DFT results

| Crystal | Symmetry | Case | Method | Remark | Result |
|---|---|---|---|---|---|
| MnNiZn₂ | #123 | - | LDA | - | net magnetization 0.6 μB per atom |
| Cr2Br5 | C2/c | - | WC | doubtful: it includes the strain energy of another functional's geometry | formation energy -0.7 eV per atom |
| CuAu-ordered In₀.₅Ga₀.₅Sb | #115 | +1.8% shear strain between [100] and [001] | MACE-MPA-0 (machine-learned potential) | - | lowest zone-centre optic mode frequency (negative when imaginary) 49.94 1/cm |
| NiSi | #225 | - | r²SCAN | - | density of states N(E) averaged over approximately E_F ± 0.2 eV 0.551 states/eV per atom; avg. Fermi velocity v_F 8.403 10⁵ m/s |